Simulation summary

Calculations on the reaction Zn-O + NH3 → Zn-NH2 + H-O of one molecule with one Zn-O bond in vitreous InGaZnO4 (at one 1.97 Å bond picked for a low transition state, with the attacked Zn bonded to 5 O, and the leaving O to 2 Zn, 1 Ga and 1 In at angles of 91°, 104° and 148° to the bond) with transition-state theory on r²SCAN+rVV10 (remark: not checked against measurements; a learned potential made the glass; other bonds change too; may be several orders of magnitude too high; the search is unsure in glasses with a metal; includes the molecule's move from another atom, where it may react more easily; the attacked bond doesn't fully break; a higher saddle may lie on the way; no tunnelling or back reaction) yield a base-10 logarithm of the unimolecular rate constant in s⁻¹ for reaction of the pre-reactive complex at 25 °C of 2.9.